Simulation summary

Crystal & Space group & Case & Functional & Remark & Result \\
\hline
Ti (10-10) (P6$_{3}$/mmc)/CaGa$_{4}$O$_{7}$ (100) (C2/c) interface & - & - & r2SCAN+rVV10 & this method failed a lab check: work of separation & work of separation W$_{sep}$ 5.11 J m-2 \\
Nb$_{2}$CoIr$_{2}$ & Cmmm & partner: Cu(001) & r²SCAN & - & work of adhesion W$_{ad}$ on Cu(001) (r2SCAN) 3.40 J m-2 \\
BaF$_{2}$ (111) (Fm-3m)/GaSe (0001) (P-6m2) interface & - & - & r2SCAN+rVV10 & - & work of separation W$_{sep}$ 0.219 J m-2; smallest cross-interface atomic separation 3.12 Å; interface dipole Δ -0.0169 eV \\
ZnCdSe (Zn fraction 0.0625)/Zn$_{0.625}$Cd$_{0.375}$Se$_{0.5}$Te$_{0.5}$ interface on Zn$_{0.125}$Cd$_{0.875}$Se(001) & - & - & HSE06+SOC & - & conduction band lineup (Zn$_{0.625}$Cd$_{0.375}$Se$_{0.5}$Te$_{0.5}$ measured from Zn$_{0.0625}$Cd$_{0.9375}$Se) 0.629 eV; valence band lineup (Zn$_{0.0625}$Cd$_{0.9375}$Se measured from Zn$_{0.625}$Cd$_{0.375}$Se$_{0.5}$Te$_{0.5}$) -0.483 eV; theoretical band gap of Zn$_{0.0625}$Cd$_{0.9375}$Se 1.41 eV; theoretical band gap of Zn$_{0.625}$Cd$_{0.375}$Se$_{0.5}$Te$_{0.5}$ 1.55 eV \\
K$_{2}$S (110) (Fm-3m) on an Al$_{2}$O$_{3}$ (01-12) (R-3c) substrate & - & - & r2SCAN+rVV10 with HSE06 band edges & - & valence band lineup (K$_{2}$S measured from Al$_{2}$O$_{3}$) 1.88 eV; conduction band lineup (K$_{2}$S measured from Al$_{2}$O$_{3}$) -2.96 eV \\
TaRe$_{2}$Si & Fm-3m & - & r²SCAN & - & magnetic moment per atom 0.00 μB/atom \\
Pt (111) (Fm-3m)/BaHI (001) (P4/nmm) interface & - & - & r2SCAN+rVV10 & - & smallest cross-interface atomic separation 2.63 Å; interface dipole Δ 1.03 eV \\
SiO$_{2}$ (101) (P4$_{1}$2$_{1}$2) on a Ba$_{5}$Nb$_{4}$O$_{15}$ (0001) (P-3m1) substrate & - & - & r2SCAN+rVV10 with HSE06 band edges & - & valence band lineup (SiO$_{2}$ measured from Ba$_{5}$Nb$_{4}$O$_{15}$) -3.69 eV; conduction band lineup (SiO$_{2}$ measured from Ba$_{5}$Nb$_{4}$O$_{15}$) -0.238 eV \\
P-3m1 La2O2S(0001) on P63/mmc MoS2(0001) & - & - & r2SCAN+rVV10 with HSE06 band edges & - & valence band lineup (La$_{2}$O$_{2}$S measured from MoS$_{2}$) -0.0792 eV; conduction band lineup (La$_{2}$O$_{2}$S measured from MoS$_{2}$) 2.56 eV \\
BaS (100) (Fm-3m) on a MgO (100) (Fm-3m) substrate, fit 2 & - & - & r2SCAN+rVV10 with HSE06 band edges & - & valence band lineup (BaS measured from MgO) 1.03 eV; conduction band lineup (BaS measured from MgO) -2.60 eV \\
P-6m2 InSe(0001) on I-42m Ag2BaGeS4(100) & - & - & r2SCAN+rVV10 with HSE06 band edges & - & valence band lineup (InSe measured from Ag$_{2}$BaGeS$_{4}$) -0.244 eV; conduction band lineup (InSe measured from Ag$_{2}$BaGeS$_{4}$) -0.769 eV \\
Fm-3m Ir(111) on I4/mmm WSi2(001) & - & - & r2SCAN+rVV10 & - & work of separation W$_{sep}$ 4.92 J m-2; smallest cross-interface atomic separation 2.32 Å; contact potential difference Φ(Ir) − Φ(WSi$_{2}$) 1.01 eV \\
Au (110) (Fm-3m)/Na$_{2}$Te (110) (Fm-3m) interface, fit 4 & - & - & r2SCAN+rVV10 & this method failed a lab check: work of separation & work of separation W$_{sep}$ 1.08 J m-2 \\
InGaSb (In fraction 0.125)/AlGaSb (Al fraction 0.25) interface on GaSb(001) & - & - & HSE06+SOC & - & conduction band lineup (Al$_{0.25}$Ga$_{0.75}$Sb measured from In$_{0.125}$Ga$_{0.875}$Sb) 0.270 eV; valence band lineup (In$_{0.125}$Ga$_{0.875}$Sb measured from Al$_{0.25}$Ga$_{0.75}$Sb) 0.157 eV; theoretical band gap of In$_{0.125}$Ga$_{0.875}$Sb 0.453 eV; theoretical band gap of Al$_{0.25}$Ga$_{0.75}$Sb 0.880 eV \\
Rh$_{2}$P (100) (Fm-3m) on top of CdSe (100) (F-43m) & - & - & r2SCAN+rVV10 with HSE06 band edges & this method failed a lab check: a barrier's change between two metals on one substrate & electron injection barrier -0.334 eV; hole injection barrier 1.72 eV \\
Pt (001) coating on Zr-terminated CaZrO$_{3}$ (010) (orthorhombic perovskite type) & - & - & r2SCAN+rVV10 with HSE06 band edges & - & electron injection barrier 3.00 eV \\
MgBr$_{2}$ (0001) (P-3m1) on a ThS$_{2}$ (011) (Pnma) substrate, fit 2 & - & - & r2SCAN+rVV10 with HSE06 band edges & - & valence band lineup (MgBr$_{2}$ measured from ThS$_{2}$) -1.85 eV; conduction band lineup (MgBr$_{2}$ measured from ThS$_{2}$) 1.96 eV \\
Pnma Sb2Se3(100) on Im-3 IrP3(110) & - & - & r2SCAN+rVV10 & - & work of separation W$_{sep}$ 0.878 J m-2; smallest cross-interface atomic separation 2.30 Å; interface dipole Δ 0.432 eV \\
LuMg (100) (Pm-3m)/AlN (10-10) (P6$_{3}$mc) interface, fit 2 & - & - & r2SCAN+rVV10 & this method failed a lab check: work of separation & work of separation W$_{sep}$ 2.52 J m-2 \\
Pnma Sr2Si(100) on I-42d SiO2(001) & - & - & r2SCAN+rVV10 with HSE06 band edges & - & valence band lineup (Sr$_{2}$Si measured from SiO$_{2}$) 6.71 eV; conduction band lineup (Sr$_{2}$Si measured from SiO$_{2}$) -0.324 eV \\
ZnS (110)/RuO$_{2}$ interface & - & - & r2SCAN with HSE06 band edges & this method failed a lab check: a barrier's change between two contacts on one III–V crystal; this method failed a lab check: a barrier's change between two nitrides or other such compounds on Si or Ge & electron injection barrier 1.97 eV; hole injection barrier 1.39 eV \\
BaPdS$_{2}$ (110) (Cmcm) on a CuInS$_{2}$ (101) (I-42d) substrate & - & - & r2SCAN+rVV10 with HSE06 band edges & - & valence band lineup (BaPdS$_{2}$ measured from CuInS$_{2}$) -0.273 eV; conduction band lineup (BaPdS$_{2}$ measured from CuInS$_{2}$) -0.259 eV \\
P63/mmc Co(10-11) on P-6m2 NbN(10-11), fit 2 & - & - & r2SCAN+rVV10 & - & work of separation W$_{sep}$ 4.05 J m-2; smallest cross-interface atomic separation 2.08 Å; contact potential difference Φ(Co) − Φ(NbN) 1.15 eV \\
In (110) (I4/mmm)/PbI$_{2}$ (0001) (P6$_{3}$mc) interface & - & - & r2SCAN+rVV10 & this method failed a lab check: work of separation & work of separation W$_{sep}$ 0.241 J m-2 \\